Simulation summary

Within DFT (PBE), Ba2AgSb [Fm-3m, No. 225] is found to have a softest optical mode frequency at q = 0 (negative if unstable) of 55.10 cm^-1.
ordered InSe0.75S0.25 [P3m1, No. 156] was studied in r²SCAN+D3(BJ), where its softest optical mode frequency at q = 0 (negative if unstable) equals 17.73 cm^-1.
MnCoB2 [Pmn21, No. 31] was studied in PET-OMat-S (machine-learned potential), where its softest optical mode frequency at q = 0 (negative if unstable) equals 200.6 cm^-1.
Within DFT (PBEsol), RuCo2Al [Fm-3m, No. 225] is found to have a softest optical mode frequency at q = 0 (negative if unstable) of 207.4 cm^-1.
A sheet of ZnCl2 (+1% biaxial strain in its plane) was studied in DFT (PBE), where its softest optical mode frequency at q = 0 (negative if unstable) equals 110.0 cm^-1.
LiIn2Sn [Fm-3m] was studied in MACE-MPA-0 (machine-learned potential), where its softest optical mode frequency at q = 0 (negative if unstable) equals 76.19 cm^-1.
zinc-blende ZnS [F-43m] (+0.75% uniaxial strain along [111]) was studied in DFT (PBEsol), where its softest optical mode frequency at q = 0 (negative if unstable) equals 277.2 cm^-1, its mean electronic dielectric constant ε∞ equals 6.067, its mean long-wavelength refractive index equals 2.463 and its optical birefringence (extraordinary minus ordinary) equals 0.010. In experiments on unstrained ZnS (cubic, F-43m), the electronic permittivity is 5.13. In experiments on unstrained ZnS (wurtzite, P63mc), the size of the birefringence is 0.02. In experiments on unstrained ZnS (zincblende, F-43m), the refractive index is 2.25 (at 10600 nm).
InGaAlSb3 [Imm2, No. 44] ((100) plane strained biaxially by +1%) was studied in PET-OMat-S (machine-learned potential), where its softest optical mode frequency at q = 0 (negative if unstable) equals 43.79 cm^-1.